Simulation summary

LaLiNaKI6 [R3] by HSE06 hybrid DFT (remark: doubtful: it includes the strain energy of another functional's geometry) => mixing enthalpy with respect to R3 KNa2LaI6 and R3 KLi2LaI6 -1.961 meV per atom